According to HSE06 hybrid DFT, interstitial H in non-crystalline In-Ga oxide of metal ratio In:Ga = 2:1 (realization no. 6 of the 180-atom cell) (remark: a learned potential made the glass; the activation energy is too high, to judge by measurements) has an activation energy for long-range migration out of the deepest trap site, charge +1 of 1.48 eV.

At the HISS level, an O vacancy in amorphous InGaZnO4 of low density (5.53 g/cm³) (168-atom sample no. 8) (remark: a learned potential made the glass; not checked against measurements) shows an activation energy for long-range migration out of the deepest trap site, charge +2 of 1.50 eV.

At the DD-PBE0 level, V_O in amorphous In-Ga-Zn-O (In:Ga:Zn = 3:1:1 at. ratio) (realization no. 1 of the 168-atom cell) (remark: a learned potential made the glass; not checked against measurements) shows an activation energy for long-range migration out of the deepest trap site, charge +2 of 1.56 eV.

At the HSE06 hybrid DFT level, oxygen vacancy in amorphous In–Zn–O (In:Zn = 1:2) (realization no. 4 of the 156-atom cell) (remark: a learned potential made the glass; not checked against measurements) shows an activation energy for long-range migration out of the deepest trap site, charge +2 of 1.10 eV.

At the HISS level, interstitial H in amorphous In-Ga oxide (In:Ga = 1:5) (180-atom sample no. 3) (remark: a learned potential made the glass; the activation energy is too high, to judge by measurements; the highest saddle's energy is only estimated) shows an activation energy for long-range migration out of the deepest trap site, charge +1 of 1.85 eV.

According to HSE06 (relaxed in HSE06), interstitial H in amorphous Ga2O3 (180-atom sample no. 3) (remark: a learned potential made the glass; the activation energy is too high, to judge by measurements) has an activation energy for long-range migration out of the deepest trap site, charge +1 of 1.33 eV.

At the HISS level, oxygen vacancy in amorphous In–Zn–O (In:Zn = 2:1) (realization no. 5 of the 168-atom cell) (remark: a learned potential made the glass; not checked against measurements; corrected for the glass's own relaxation) shows an activation energy for long-range migration out of the deepest trap site, charge +2 of 1.19 eV.

According to HSE06 hybrid DFT, V_O in amorphous In-Ga-Zn-O (In:Ga:Zn = 4:1:1 at. ratio) (realization no. 1 of the 174-atom cell) (remark: a learned potential made the glass; not checked against measurements; the highest saddle's energy is only estimated) has an activation energy for long-range migration out of the deepest trap site, charge +2 of 1.40 eV.

According to HSE06 hybrid DFT, interstitial H in non-crystalline Ga-Zn oxide of metal ratio Ga:Zn = 5:1 (realization no. 5 of the 174-atom cell) (remark: a learned potential made the glass; the activation energy is too high, to judge by measurements) has an activation energy for long-range migration out of the deepest trap site, charge +1 of 1.16 eV.

At the HISS level, oxygen vacancy in amorphous In–Zn–O (In:Zn = 1:3) (realization no. 7 of the 153-atom cell) (remark: a learned potential made the glass; not checked against measurements; corrected for the glass's own relaxation) shows an activation energy for long-range migration out of the deepest trap site, charge +2 of 1.48 eV.

At the HSE06 hybrid DFT level, interstitial H in non-crystalline Ga-Zn oxide of metal ratio Ga:Zn = 1:2 (realization no. 1 of the 156-atom cell) (remark: a learned potential made the glass; the activation energy is too high, to judge by measurements) shows an activation energy for long-range migration out of the deepest trap site, charge +1 of 1.24 eV.

At the HISS level, amorphous indium gallium zinc oxide (In:Ga:Zn = 1:1:4 in atomic ratio) with interstitial hydrogen (realization no. 2 of the 156-atom cell) (remark: a learned potential made the glass; the activation energy is too high, to judge by measurements) shows an activation energy for long-range migration out of the deepest trap site, charge +1 of 1.57 eV.

According to HISS, V_O in amorphous In-Ga-Zn-O (In:Ga:Zn = 3:1:2 at. ratio) (realization no. 2 of the 168-atom cell) (remark: a learned potential made the glass; not checked against measurements) has an activation energy for long-range migration out of the deepest trap site, charge +2 of 1.37 eV.

According to r2SCAN meta-GGA, amorphous indium gallium zinc oxide (In:Ga:Zn = 4:2:3 in atomic ratio) with interstitial hydrogen (realization no. 4 of the 168-atom cell) (remark: a learned potential made the glass; the activation energy is too high, to judge by measurements) has an activation energy for long-range migration out of the deepest trap site, charge +1 of 1.63 eV.

At the HISS level, oxygen vacancy in amorphous In–Zn–O (In:Zn = 1:5) (realization no. 2 of the 150-atom cell) (remark: a learned potential made the glass; not checked against measurements; a lower path may be missing) shows an activation energy for long-range migration out of the deepest trap site, charge +2 of 1.90 eV.